potassium indium sulfide KInS in Cmcm by DFT-LDA (remark: doubtful: it includes the strain energy of another functional's geometry) -> E_f -0.85 eV/atom
Fe₄Pd₅ intermetallic in I4/mmm by MACE-MPA-0 (machine-learned potential) -> E_f -0.06 eV/atom